DFT results

According to r2SCAN+rVV10, fluorinated MgO(111) (13.1 bridging F/nm²) after O → 2 F exchange at 1.1 sites per nm² (0.92 nm² cell) (remark: a rebuilt layer, which a real surface needn't reach; from a provisional projection) has an average ICOHP of intact back bonds to F and O before modification, for surface Mg that bonds to 1 added F of -1.36 eV and a post-modification mean ICOHP of intact back-bonds to F and O at surface Mg sites with 1 added F of -1.42 eV. At the LAK ΔSCF on r2SCAN geometries level, an O atom (neighbours Ga at 1.86 Å (which has 4 O), Ga at 1.90 Å (4 O), Zn at 2.03 Å (4 O), Zn at 2.27 Å (4 O)) in InGaZnO4 (amorphous, low density, 5.24 g/cm³) (defect-free, quenched sample 7) (remark: not checked against measurements; a learned potential made the glass) shows an E_B(O 1s) − ⟨E_B(O 1s, defect-free film)⟩ of 0.59 eV. At the r²SCAN level, an O atom (bonded to 2 In and 1 Ga; 3.00 Å from the defect) at an O vacancy holding one H (charge +1; as H on metal; the missing O was bonded to 2 In and 1 Ga; nearest metals In at 2.0 Å, In at 2.2 Å, Ga at 2.9 Å, In at 3.3 Å and In at 3.9 Å) in amorphous oxide with a metal composition of In:Ga:Zn = 4:1:1 (remark: not checked against measurements; a learned potential made the glass; includes a lasting rearrangement of the glass; without the cell's charged background, about 0.2 eV higher per unit of positive charge; with the core hole its sign may differ) shows an initial-state O 1s core-level binding energy shift relative to the O average in the defect-free film of -0.11 eV and an O 1s binding energy shift in the initial-state approximation, relative to the same atom without the defect of -0.16 eV. According to r²SCAN, S diffusion along the coincidence interface of Cu(111) with β-Si3N4(0001) (matched at 9:1 surface cells, rotated by 0°, Si3N4 strained by -0.3% and -0.3%) (remark: this method missed its lab check; an idealized interface; may depend on the cell's width) has an activation energy for migration of the S interstitial or interstitialcy along [-101] of 1.24 eV and an activation energy for migration of the S interstitial or interstitialcy along [1-21] of 1.24 eV. According to r2SCAN+rVV10//rev-vdW-DF2, the reaction Ni(tmeda)(C2H4)Cl* → Ni(tmeda)Cl* + C2H4* on Al/Ni-terminated NiAl(110) (tmeda: tetramethylethylenediamine) (remark: the same calculation in rev-vdW-DF2 missed its lab check; a bond is so stretched that an adsorbate may be little more than its pieces; only an estimate, as no saddle converged) has an activation energy from the adsorbed reactant of 0.20 eV. At the r2SCAN+rVV10 level, perovskite CaTiO3 with 1 Y for Ti and 1 Nb for Ti in 8 formula units (lowest arrangement found, stress-free, space group P1) (remark: not checked against measurements) shows an ECN of Ti of 5.6, a maximum atomic displacement of Ti relative to its ideal position of 0.13 Å, a mean bond distance around Nb of 1.976 Å, a minimum Nb bond distance d_min of 1.929 Å, an ECN of Nb of 5.8 and a maximum atomic displacement of Nb relative to its ideal position of 0.07 Å. At the PBE0-D3(BJ)/SMD//B3LYP-D4 level, Si–Ge bond cleavage in Si(GeH3)2(OH)-GeH3 (a cluster model of SiGe) by F⁻ in aqueous solution (3 further explicit waters, etchant at 1 mol/L, associative path) (remark: this method missed its lab check; ωB97M-V's barriers for Ge and SiGe are far above those from measured etch rates) shows an overall free-energy barrier ΔG‡ (25 °C, largest climb from the reactants or any earlier minimum) of 53.8 kJ mol⁻¹ and a log10 of the Eyring rate constant per bond (s⁻¹) at 25 °C and 1 M etchant of 3.4. According to HSE06-D3(BJ)//r2SCAN+rVV10, the reaction O-H* + MoCl5 → O-MoCl4* + HCl (first ligand exchange) on alpha-cristobalite SiO2 (101) surface, single silanol coverage 4.9 /nm² (1.63 nm² cell) (remark: not checked against measurements) has an adsorption energy before reaction, E(adsorbed) − E(separated) of -1.01 eV, a reaction energy ΔE, separated reactants → separated products of -0.75 eV, an E(adsorbed products) − E(separated reactants), before desorption of -1.10 eV and a desorption energy E_des (gaseous product) of 0.35 eV. According to HSE06 (partly with r2SCAN force constants) + T-matrix and Boltzmann transport, a potassium atom occupying a gallium lattice site (K_Ga) in GaN (charge -2, no free-carrier scattering, 1e20 defects/cm³, averaged over directions) (remark: the same calculation in r2SCAN missed its lab check on dopants that give free carriers; the defect's scattering is probably a little low) has a κ_L reduction at room temperature of 59 % and a thermal resistivity increment ΔW (300 K) of 6.0 m K/kW. At the r²SCAN level, Cu self-diffusion along the Σ3 (111)[1-10] symmetric tilt grain boundary in fcc Cu (remark: this method missed its lab check) shows an energy barrier for copper-vacancy migration parallel to [1-10] of 0.77 eV, an energy barrier for copper-vacancy migration parallel to [11-2] of 0.77 eV, a Cu self-interstitial migration energy along [1-10] of 0.11 eV and a Cu self-interstitial migration energy along [11-2] of 0.11 eV. According to harmonic transition-state theory on RPBE//rev-vdW-DF2, AlF* dissociation to Al* and F* on Al-terminated Al3Ta(110) has a log10 of the forward rate constant in s⁻¹ at 200 °C of 10.0, a log10 of the forward rate constant in s⁻¹ at 300 °C of 10.4, a log10 of the forward rate constant in s⁻¹ at 400 °C of 10.6, a lg(k_rev/s⁻¹) at 300 °C, site-normalised, unit coverages of 10.4 and a base-10 logarithm of the reactive sticking coefficient at 300 °C of 0.0. According to r2SCAN-D4//ωB97X-D3(BJ), the gas-phase ligand-exchange reaction GeH4 + AlCl3 → GeH3Cl + AlHCl2 (remark: not checked against measurements) has an enthalpy change from reactants to products at 298 K of 84.1 kJ mol⁻¹. According to ωB97M-V//ωB97X-D3(BJ), gaseous Ir(CO)4 has a ground-state multiplicity of 2. At the r2SCAN+rVV10 level, HCOOH on an otherwise clean Mo(110) surface (coverage 0.89 per nm², intact) (remark: this method missed its lab check) shows an E_ads (negative for stable adsorption) of -1.93 eV. According to PBE0-D3(BJ), gaseous Mg(iBu)2 has a molecular dipole of 0.27 D, a HOMO energy, E_HOMO of -5.86 eV, a calculated HOMO–LUMO gap of 5.41 eV, a zero-point correction of 629.6 kJ mol⁻¹, a standard absolute molar entropy, 298 K of 468 J/(mol K) and a harmonic frequency of the strongest IR band of 3081 cm-1. According to r²SCAN, interstitial fluorine at the coincidence boundary between Al3Sc(111) and the Ta-terminated (0001) surface of WC-type TaN (one solute atom per 0.87 nm², matched at 1:4 surface cells, rotated by 0°, TaN strained by -1.6% and -1.6%) (remark: not checked against measurements; an idealized interface, with no sites tried inside the TaN) has a ground-state-site segregation energy from an interstitial site in bulk Al3Sc (negative if energetically favourable) of -0.29 eV. At the PBEsol ΔSCF on r2SCAN+rVV10 geometries level, a surface Zr atom (bonded to 6 O, and to O of the adsorbate; 1.8 Å below the adsorbate-free surface's top heavy atom) beside reacted H2O2 (split into HO2 (on Zr) and H (on O)) on hydroxylated monoclinic ZrO2(-111), with 4.5 bridging OH per nm² (coverage 0.75 per nm²) (remark: its lab check passed, but had no case like this; its calibration, in a metal, may not carry over; other products may be lower; less sure for a transition metal in a compound) shows a binding energy E_b of the zirconium 3d5/2 level with respect to the vacuum level of the surface without adsorbates (calibrated to one measured line) of 185.77 eV. At the rev-vdW-DF2 level, H transfer from adsorbed SiH3OC(CH3)(CHC(CH3)(O)) to the Si-terminated PtSi(011) surface (lattice constants b < a < c) to give SiH2OC(CH3)(CHC(CH3)(O))* and H* shows a length of the breaking Si-H bond in the transition state of 1.78 Å, an absolute value of the transition-state imaginary frequency, frozen slab of 167 cm-1, a q_ads(TS), net Bader charge of -1.56 e and a ZPE correction to E_a,fwd of -0.03 eV. According to r2SCAN+rVV10, polar Pca2₁ HfO2 containing Y on 6.25% of cation sites together with compensating O-site vacancies on 1.56% of O sites ((001) film at +3% biaxial strain, one quasi-random Hf30Y2O63 cell, single domain, axis 1 the long one and 3 along the polarization as counted from fluorite) (remark: not checked against measurements) has an elastic constant C11 of 123 GPa, an elastic constant C22 of 337 GPa, an elastic constant C33 of 328 GPa, an elastic constant C23 of 91 GPa, an elastic constant C13 of 29 GPa and an elastic constant C12 of 16 GPa. At the RPBE on r2SCAN geometries level, slip by 1/2[1-10] on the (111) plane in PdCu3 (space group Pm-3m) (between atomic planes 2.12 Å apart) (remark: not checked against measurements) shows a γ_usf with in-plane atomic positions held fixed and relaxation along the plane normal of 482 mJ/m² and a generalised stacking fault energy at complete slip, with relaxation restricted to the normal direction of 33.3 mJ/m². At the r2SCAN+rVV10 level, adsorbed atomic O on clean monoclinic WO3(001) (coverage 0.92 per nm²) shows an adsorbate net charge from Bader analysis of -0.44 e, an adsorption-induced vacuum level shift of 0.05 eV and a size of the Hirshfeld-partitioned spin moment on the adsorbed species of 0.00 μB. According to r²SCAN, an interstitial O2 molecule in amorphous In-Ga-Zn oxide (In:Ga:Zn = 5:1:6) (remark: a learned potential made the glass; not checked against measurements, and a related check on crystals missed) has a σ[ε(0/-2)] across void-adjacent sites of 0.14 eV, a σ[ε(0/-1)] across void-adjacent sites of 0.05 eV and a σ[ε(-1/-2)] across void-adjacent sites of 0.27 eV. According to HSE06, the phosphorus-nitrogen pair (P_C–N_i) in 4H-SiC (in its lowest form at each charge) (remark: the pair may not be bound; its two charges lie on unlike sites or axes; not checked against measurements) has an ε(+2/0) − E_VBM at ΔV/V = -1.5% (hydrostatic) of 0.945 eV, an ε(+2/0) − E_VBM at ΔV/V = +1.5% (hydrostatic) of 0.873 eV, a defect level E(+2/0) − E_v, (001) biaxial strain of -2% of 0.813 eV, a defect level E(+2/0) − E_v, (001) biaxial strain of +2% of 0.794 eV, a CTL (+2/0) from the valence band edge at -1% strain, [100] uniaxial loading, most favourable orientation of 0.824 eV and a CTL (+2/0) from the valence band edge at +1% strain, [100] uniaxial loading, most favourable orientation of 0.860 eV. At the r2SCAN+rVV10 level, (Ca, Zr)-codoped w-AlN with Ca on 16.7% and Zr on 16.7% of cation sites ((0001) film at +1% biaxial strain, one quasi-random Al32Ca8Zr8N48 cell) shows a cell volume per cation of 24.58 Å^3, a ratio of the c to the a lattice parameter of 1.525, an internal parameter u averaged over the cell of 0.3950 and a mean in-plane stress (tensile positive) of 2.7 GPa.